Computed values

We ran r²SCAN on the (010) surface of MgP4 [P21/c] (ending in P over P) and found that its Δz of surface P (positive away from the slab center) is -0.89 angstrom.